{"formula": "α-cristobalite SiO2(101) surface with a single-silanol density of 4.9 nm⁻²", "case": "reaction O-Mo(NtBu)2(NMe2)* + H2O → O-Mo(NtBu)2(OH)* + HNMe2 (co-reactant's ligand exchange; following O-H* + Mo(NtBu)2(NMe2)2 → O-Mo(NtBu)2(NMe2)* + HNMe2; the grafted Mo is bonded to one O of the surface), 1.63 nm² cell", "xc": "transition-state theory on ωB97M-V//r2SCAN+rVV10", "remark": "r2SCAN+rVV10 missed its lab check on barriers; the products lie above the transition state", "log10 k_ads→TS (k in s⁻¹) at 300 °C": 7.7, "log10 k_ads→TS (k in s⁻¹) at 400 °C": 8.3}
{"formula": "H-covered Si(001)-2×1, strained by −3.0% in its plane", "case": "reaction H* + H* → H2(g) (recombinative desorption) with one atom from each of two neighbouring top atoms that aren't dimerised (SiH-H and SiH-H), 2.22 nm² cell", "xc": "transition-state theory on rev-vdW-DF2//r2SCAN+rVV10", "remark": "r2SCAN+rVV10 missed its lab check on barriers; a lower path may exist", "log10 of the rate coefficient for crossing the barrier, in s⁻¹, at 400 °C": -5.0, "log10 of the rate coefficient for crossing the barrier, in s⁻¹, at 600 °C": -0.8, "log10 of the rate coefficient for crossing the barrier, in s⁻¹, at 800 °C": 1.9, "log10 of the rate coefficient for crossing the barrier, in s⁻¹, at 1000 °C": 3.8}